Simulation summary

When a C atom (in C2H6NSi; bonded to 2 H, N and Si) of the adsorbed product of the step O-SiH(NMe2)2* → O-SiH(NMeCH2)* + HNMe2 (earlier: SiH(NMe2)3 binds at O-H and loses NMe2 as HNMe2) on α-cristobalite SiO2 (101) with silanol number α_OH = 4.9 nm⁻² (single silanols) (coverage 0.61 per nm²) is calculated with HSE06 ΔSCF on r2SCAN+rVV10 geometries (remark: not checked against measurements; the product may have lower forms), the core-level C 1s binding-energy shift (relative to C bonded to 3 H and N in gaseous SiH(NMe2)3) is -0.36 eV.